Calculated properties

At the r2SCAN level, triclinic Cs$_8$Zn$_{11}$GeS$_{16}$ [P1] shows a ρ of 4.16 g/cm³, an E$_{hull}$ (compound itself excluded from the hull) of 35 meV per atom and an atomization energy per atom of 3.14 eV atom⁻¹. According to r2SCAN+rVV10, monoclinic InGa$_2$S$_3$ [C2/c] has a V/N of 23.1 Å³/atom.